Simulation summary

r2SCAN meta-GGA predicts that intermetallic Zr3Fe2Ga4 (space group C2/m) has a magnetic moment of 0.00 μB per atom.
r2SCAN meta-GGA gives La2NiRh4Sb3 (lanthanum nickel rhodium antimonide) (space group P-4m2) a magnetic moment of 0.08 μB per atom.
r2SCAN+rVV10 gives EuSn5I12 (europium tin iodide) (space group C2/m) a magnetic moment of 0.39 μB per atom.
r2SCAN meta-GGA gives intermetallic Sc5Co2IrIn2 (space group P4/mbm) a magnetic moment of 0.00 μB per atom.
r2SCAN meta-GGA predicts that CeReH9 (cerium rhenium hydride) (space group P6_3/mmc) has a magnetic moment of 0.17 μB per atom.
r2SCAN+U predicts that CrP2O6 (space group C2/c) has a magnetic moment of 0.00 μB per atom.
r2SCAN meta-GGA predicts that Fe2Ir (space group C2/m) has a magnetic moment of 2.17 μB per atom.
r2SCAN meta-GGA predicts that intermetallic Zr2VRh5 (space group Pbam) has a magnetic moment of 0.06 μB per atom.